First-principles data

clean Si(100)-p(2×2) with buckled dimers, Sn atom (bonded to 4 N) of intact adsorbed Sn(NMe2)4, surface concentration Γ = 0.85 nm⁻² | PBEsol ΔSCF on r2SCAN+rVV10 geometries (remark: its lab check passed, but had no case like this; its calibration, in a metal, may not carry over; at best metastable, as a reacted form is lower; less sure, as electrons probably drifted into a level that the hole pulls down) | Sn 3d5/2 core-level binding energy (CLBE, from the surface's pre-adsorption vacuum level, aligned to one measured peak) 491.25 eV
amorphous InGaZnO4 of low density (4.75 g/cm³), 96 O atoms, defect-free, quenched sample 2 | r2SCAN (remark: such values missed their lab check; a learned potential made the glass) | average magnitude of the ¹⁷O quadrupole coupling constant C_Q over all O atoms 4.35 MHz | average absolute nuclear quadrupole coupling constant (C_Q) of ¹⁷O for the 73 sites with 3-fold metal coordination 4.89 MHz | average absolute nuclear quadrupole coupling constant (C_Q) of ¹⁷O for the 23 sites with 4-fold metal coordination 2.65 MHz
gas-phase dissociation InCl3(thf)⁻ (in loosely held pieces) → InCl2(thf)⁻ + Cl, thf: tetrahydrofuran | ωB97M-V//ωB97X-D3(BJ) (remark: not checked against measurements) | D(0 K) 2.72 eV
rutile titanium dioxide in P4<sub>2</sub>/mnm, tetragonal, H interstitial defect, charge 0, spin 1/2, about C1 symmetry, nucleus: Ti with 6 O at 1.91 to 2.00 Å, 3.5 Å from the atom with the most spin | HSE06 (remark: hardly checked against measurements for such a metal; the orbital term is left out, and may be large) | A<sub>dip</sub>(⁴⁷Ti) (A∥ = A<sub>iso</sub> + 2A_dip) -0.53 MHz
N–W pair (neutral atoms, isolated), lowest-energy state found, with respect to the isolated atoms | scalar-relativistic MP2 (remark: not checked against measurements) | potential energy of interaction with the atoms 0.5 Å apart 768.3 eV | potential energy of interaction with the atoms 0.6 Å apart 422.2 eV
Ir(111) surface with a 1/4 ML (2×2) oxygen overlayer in fcc hollow sites, C atom (in C2H5; bonded to 3 H and C; one of 2 alike) of reacted GaEt3 (split into C2H5Ga (on Ir and O), C2H5 (on O) and C2H5 (on Ir)), surface concentration Γ = 0.98 nm⁻² | PBEsol ΔSCF on r2SCAN+rVV10 geometries (remark: its lab check passed, but had no case like this; other products may be lower) | C 1s binding energy (referenced to the Fermi level, calibrated to one measured line) 283.52 eV
interfacial O in the Cu(111)/N-TaN(0001) coincidence interface (N-terminated TaN, WC structure type), A = 0.66 nm² per solute, coincidence lattice of 4:3 surface meshes, azimuthal rotation 30°, TaN strained by -0.6% and -0.6% | PBEsol (remark: the same calculation in r2SCAN missed its lab check; an idealized interface, with no sites tried inside the TaN; the fracture surfaces are metastable) | Rice-Wang change in work of separation per solute atom, solute on the Cu fracture surface (negative if embrittling) -1.81 eV
Ru(dmpd)2 adsorbed on Ru(0001), dmpd: 2,4-dimethylpentadienyl | detailed balance with unit sticking on rev-vdW-DF2 (remark: this method missed its lab check on binding energies) | log10(k<sub>des</sub>/s⁻¹) at 200 °C 5.7 | log10(k<sub>des</sub>/s⁻¹) at 300 °C 7.8 | log10(k<sub>des</sub>/s⁻¹) at 400 °C 9.3
monoclinic gallium(III) oxide, Al interstitial migration, path: the lowest for long-range travel along one line, charge +3 | HSE06 (remark: a rival form or path lies close; not checked against measurements) | ΔV<sub>m</sub> (> 0 if the migration barrier rises under compression) -0.2 Å^3 | strain derivative of the migration barrier for biaxial strain in the (001) plane (tensile positive) -27 meV/% | slope of the hopping barrier versus tensile strain for uniaxial loading along [100] 33 meV/%
clean Cu(111) surface, reaction Ru(tmm)(CO)3 → Ru(CO)3* + tmm* (Ru(tmm)(CO)3 = tricarbonyl(trimethylenemethane)ruthenium) at a full inhibitor layer of 1-octanethiol (bound by OctSH → C8H17S* + ½ H2; 6.1 per nm²), 1.48 nm² periodic slab, gas held at 10 Pa | transition-state theory on r2SCAN+rVV10 (remark: not checked against measurements; from a constrained structure, not a true saddle; the inhibitors move aside, over an unknown barrier; with estimated vibrations) | log10 of the prefactor of the reaction from the adsorbed state in s⁻¹ at 250 °C 13.3 | log10 k<sub>fwd</sub> (k<sub>fwd</sub> in s⁻¹, adsorbed reactant) at 250 °C -69.4
clean Ge(111)-2x2, adatom model, reaction SiH2Cl2(g) → SiH2Cl* + Cl* (dissociative adsorption; SiH2Cl goes to the Ge rest atom and Cl to the Ge adatom) at an adatom and the nearest rest atom (bare Ge and bare Ge), 1.66 nm² simulation cell | r2SCAN+rVV10 | zero-point vibrational contribution to the activation energy out of the adsorbed precursor state -0.01 eV | ZPE(TS) − ZPE(separated reactants) -0.01 eV | ZPE contribution to the adsorption energy of the precursor state before reaction 0.01 eV | ΔE<sub>ZPE</sub> of the product state, referenced to the separated reactants 0.01 eV
clean (100) surface of TiN, bis(cyclopentadienyl)ruthenium adsorbed on a full inhibitor layer of ethanol (bound by EtOH → C2H5O* + ½ H2; 6.7 per nm²), less one molecule per cell,, 1.78 nm² periodic slab, gas held at 10 Pa | transition-state theory on rev-vdW-DF2//r2SCAN+rVV10 (remark: not checked against measurements; its electronic state is in doubt; with estimated vibrations) | log₁₀ of the equilibrium fractional surface coverage of the undissociated molecule at 250 °C, reactions excluded -7.3
(101)-oriented α-cristobalite SiO<sub>2</sub> with 4.9 single surface silanol groups per square nanometer, etch step (*O)2HfF2 + HF(g) → (*O)HfF3 + *OH (HF breaking the Hf-O back bond; once the site has reacted with 1 HF; Hf in place of the reacting Si atom; the site also has a dative bond to *OH), lateral cell size: 1.63 nm² | r2SCAN+rVV10 (remark: the saddle covers only part of the step) | barrier ZPE correction (referenced to the adsorbed initial state) -0.07 eV | ΔZPE (separated reactants → TS) 0.01 eV
BN in F-43m, Co on B's site, in its lowest form at each charge | HSE06 (remark: the spin is unsure; not checked against measurements) | lowest principal elastic dipole moment at charge 0 (positive sign: defect expands the lattice) 14.9 eV | intermediate principal elastic dipole component, charge 0 (sign convention: positive = expansive) 24.5 eV | elastic dipole tensor, max. principal value (q = 0, > 0 for expansion) 24.5 eV
OH adsorbed on amorphous HfO2 with 6.7 OH per nm², coverage 0.84 per nm², intact | r2SCAN+rVV10 (remark: one small patch, and a learned potential made the glass) | distortion energy of the surface on adsorption 2.71 eV | adsorbate strain energy (distortion/interaction analysis) 0.01 eV | interaction energy between the deformed adsorbate and the deformed surface -4.37 eV | adsorption energy contribution from nonlocal vdW correlation -0.14 eV | change in vibrational zero-point energy (ZPE) due to adsorption 0.15 eV | highest adsorbate harmonic frequency 3808 cm^-1
gaseous MePO3H2, name: methylphosphonic acid | r2SCAN-D4//ωB97X-D3(BJ) (remark: not checked against measurements) | IE_ad 9.94 eV
reaction Mo(CH2CHCH2)Cp(CO)2* → MoCp(CO)2* + CH2CHCH2* on Mo(110) | r2SCAN+rVV10//rev-vdW-DF2 (remark: the same calculation in rev-vdW-DF2 missed its lab check; it probably has a faster way to split; only an estimate, as no saddle converged) | forward barrier E<sub>a</sub>,fwd, referenced to the adsorbed reactant 0.15 eV | E<sub>a</sub>,app (from the gas-phase reactant) -5.59 eV
an isolated pair of neutral He and Br atoms, lowest electronic state found, spin-unrestricted | scalar-relativistic r2SCAN | mean-square total spin ⟨S²⟩ at a distance of 2.2 Å 0.75 | mean-square total spin ⟨S²⟩ at a distance of 2.4 Å 0.75 | mean-square total spin ⟨S²⟩ at a distance of 2.6 Å 0.75 | mean-square total spin ⟨S²⟩ at a distance of 2.8 Å 0.75
gaseous AlCl3(NHMe2), name: trichloro(dimethylamine)aluminium | PBE0-D3(BJ)//ωB97X-D3(BJ) (remark: not checked against measurements; the ion is at best metastable; a dipole-bound anion wouldn't show in this basis) | adiabatic electron affinity EA_ad -0.21 eV
bixbyite indium(III) oxide in Ia-3, cubic, Al interstitial defect | r2SCAN with HSE06 band edges + a hydrogenic model with r2SCAN's band mass (remark: a lower state may be missing; the host's gap may be too narrow) | (+2/+1) thermodynamic transition level above the valence band edge 2.50 eV | (+2/+1) thermodynamic transition level below the conduction band edge 0.10 eV | (+1/0) thermodynamic transition level above the valence band edge 2.58 eV | (+1/0) thermodynamic transition level below the conduction band edge 0.03 eV
4H-silicon carbide, Ti-for-Si substitution adjacent to a Si vacancy defect, 4H polytype, charge -3, spin 1/2, on the hexagonal site of Si and the quasi-cubic site of Si, about C1 symmetry, nucleus: C with 3 Si at 1.80 to 1.82 Å, 3.37 Å from the atom with the most spin | r2SCAN on HSE06 geometries | site spin magnetisation (Voronoi-cell integration) 0.070 electrons
β-Si3N4(0001) with 6.0 NH2 and 6.0 NH per nm², N atom (in C2H11AlHfN3; bonded to H, Al and Hf; donating an H bond to N) of the adsorbed product of the step Hf-N-H* + AlMe3 → Hf-N-AlMe2* + CH4 (earlier: HfCl4 binds at N-H and loses Cl as HCl, then NH3 replaces the grafted group's Cl with NH2, releasing HCl (three times)), coverage 0.67 per nm² | r2SCAN+rVV10 (remark: the product may have lower forms) | bond distance R(N–H) 1.01 angstrom | bond distance R(N–Al) 1.87 angstrom | bond distance R(N–Hf) 1.98 angstrom | H···N hydrogen-bond length (as donor) 2.14 angstrom | height above the topmost non-hydrogen atom of the adsorbate-free surface 1.3 angstrom
hydrogenated amorphous silicon carbonitride (SiCN:H) with 39% H (modelled as Si36N22C28H54), reaction Si-H + HCl → Si-Cl + H2 of one molecule with one Si-H bond, at one 1.5 Å bond picked as typical, with the attacked Si bonded to 1 H, 1 N and 2 C, and the leaving H to 1 Si | transition-state theory on r2SCAN+rVV10 (remark: not checked against measurements; the glass is a bond-switching model; no tunnelling or back reaction) | log₁₀ A (pre-exponential factor A in s⁻¹, with zero-point correction, 900 °C) 12.4
clean W(110) surface, reaction Hf(OtBu)4 → Hf(OtBu)3* + OtBu* (Hf(OtBu)4 = tetrakis(tert-butoxo)hafnium) at a full inhibitor layer of 3-hexyne (bound by hexyne → C6H9* + ½ H2; 3.4 per nm²), 1.48 nm² periodic slab, gas held at 10 Pa | transition-state theory on optB88-vdW//r2SCAN+rVV10 (remark: not checked against measurements; a surface atom is drawn up, over an unknown barrier; from a constrained structure, not a true saddle; the final products' energy is unknown; with estimated vibrations) | lg(r<sub>net</sub> / s⁻¹) per site, competing pathways excluded, T = 150 °C -56.6 | lg(r<sub>net</sub> / s⁻¹) per site, competing pathways excluded, T = 250 °C -47.2 | lg(r<sub>net</sub> / s⁻¹) per site, competing pathways excluded, T = 350 °C -40.7
gaseous SiMe(NHMe), name: methyl(methylamido)silicon | binary-encounter-Bethe (BEB) theory on Hartree-Fock orbitals with an ωB97M-V threshold (remark: not checked against measurements) | total electron impact ionisation cross-section at 70 eV 11.7 Å² | total electron impact ionisation cross-section at 100 eV 11.2 Å² | total electron impact ionisation cross-section at 200 eV 8.62 Å² | total electron impact ionisation cross-section at 500 eV 4.95 Å² | total electron impact ionisation cross-section at 1000 eV 2.98 Å²
F-for-O substitution in amorphous In-Zn oxide with 2 In to every 1 Zn, O site, first-shell In at 2.07, 2.15, 2.23 and 2.52 Å in the undefected cell | HISS (remark: a learned potential made the glass; not checked against measurements; one site in one model; the ion has left its site, so it's more like an interstitial near a neutral vacancy) | (+1/−1) thermodynamic transition level below the conduction band edge -0.76 eV
N_Se in free-standing monolayer InSe | rev-vdW-DF2 (remark: such values missed their lab check) | (+1/0) thermodynamic transition level above the valence band edge -0.19 eV | (+1/0) thermodynamic transition level below the conduction band edge 1.65 eV | ε(+1/0) vs. vacuum -6.35 eV | (0/−1) thermodynamic transition level above the valence band edge 0.97 eV | (0/−1) thermodynamic transition level below the conduction band edge 0.50 eV | ε(0/-1) vs. vacuum -5.19 eV
cleavage of chlorine from surface-bound Al(CH<sub>3</sub>)Cl<sub>2</sub>, with Al(CH<sub>3</sub>)Cl and Cl both staying adsorbed, on RuAl(100) terminated by aluminum | r2SCAN+rVV10//rev-vdW-DF2 (remark: the same calculation in rev-vdW-DF2 missed its lab check) | forward barrier E<sub>a</sub>,fwd, referenced to the adsorbed reactant 0.66 eV | E<sub>a</sub>,app (from the gas-phase reactant) -1.65 eV
rutile TiO<sub>2</sub> with 1 Ti replaced by Ba and 2 by Ta in a supercell of 16 formula units, lowest in energy of the arrangements tried, relaxed to σ<sub>ij</sub> = 0, P1 space group, indexed on the ideal rutile cell with a ≤ b | PBEsol (remark: the same calculation in r2SCAN+rVV10 missed its lab check; the rutile cell is partly reconstructed; the rutile cell can't hold a distortion that may lower it; the cell is polar, so this may be a frozen ferroelectric's response; undoped rutile TiO2 comes out much too soft) | ω<sub>soft</sub> (E ∥ a) 71 cm^-1 | polar soft-mode frequency ω<sub>SM</sub> along b 42 cm^-1 | c-axis soft-mode frequency 60 cm^-1 | soft-mode share of the a-axis lattice permittivity 0.16 | fraction of the b-axis ionic permittivity due to the soft mode 0.11 | fraction of the c-axis ionic permittivity due to the soft mode 0.27
substitutional H at the Si site 3.0 Å below the Co/Si-terminated CoSi(100) surface, H sits at the side of the vacancy, whose formation is included | RPBE on rescaled rev-vdW-DF2 geometries (remark: the same calculation in rev-vdW-DF2 missed its lab check on pure metals; the clean slab may be magnetic) | substitution energy (H taken from gaseous ½ H2, Si returned to solid Si) 2.10 eV
gas-phase dissociation ZrCl(OMe)2⁻ → ZrCl(OMe) + OCH3⁻ | ωB97M-V//ωB97X-D3(BJ) (remark: not checked against measurements; a ground state's spin is unsure) | D(0 K) 4.31 eV
N vacancy in the interfacial region of pseudomorphic Al<sub>0.25</sub>Ga<sub>0.75</sub>N on GaN(0001), 6.1 Å into Al<sub>0.25</sub>Ga<sub>0.75</sub>N from interface 1, the Ga-polarity (0001) surface of GaN adjoining Al<sub>0.25</sub>Ga<sub>0.75</sub>N, 1 Al + 3 Ga first neighbours | TASK (remark: one site in one model; one charge is only metastable; the same calculation in HSE06 missed its lab check) | E(+3/+1) − E<sub>V</sub>, with E<sub>V</sub> of GaN -0.03 eV | E(+2/+1) − E<sub>V</sub>, with E<sub>V</sub> of GaN -0.12 eV